Simulation summary

According to MS2, the (110) surface plane of Cs2GeF6 in Fm-3m (13.0 Å film) (remark: doubtful: it includes the strain energy of another functional's geometry) has a specific surface energy of 0.15 J/m2.
At the PBEsol+U level, the (101) surface plane of NiO in P42/mmc (9.7 Å film) (remark: doubtful: it includes the strain energy of another functional's geometry) shows a specific surface energy of 1.52 J/m2.
According to PET-MAD-S 1.6 (machine-learned potential), the (010) surface plane of ordered PtGe0.5Si0.5 in P21/m (3.7 Å film) has a specific surface energy of 0.98 J/m2.
At the DFT-PBEsol level, the (0001) surface plane of low quartz (SiO2) (10.9 Å film) shows a specific surface energy of 2.38 J/m2. Experimentally, SiO2 (quartz, P3121) has a mean surface energy of 0.78 J/m² (powder).
According to PET-OMat-S (machine-learned potential), the (010) surface plane of HfTaNbC3 in Imm2 (6.7 Å film) has a specific surface energy of 1.40 J/m2.
According to revTPSS, the (010) surface plane of alpha-HGaO2 (7.4 Å film) (remark: doubtful: it includes the strain energy of another functional's geometry) has a specific surface energy of 1.34 J/m2.
At the SevenNet-l3i5 (machine-learned potential) level, the (110) surface of Li2O in Fm-3m (11.5 Å film) shows a specific surface energy of 0.90 J/m2.
At the DFT-PBE level, the (010) surface of VCoSi in Pnma (8.8 Å film) (remark: doubtful: it includes the strain energy of another functional's geometry) shows a specific surface energy of 2.95 J/m2.